DFT results

[r²SCAN] monoclinic ReNb₇Ta₇RhO₄₀(010) (space group #8): surface energy σ = 1.06 J m⁻²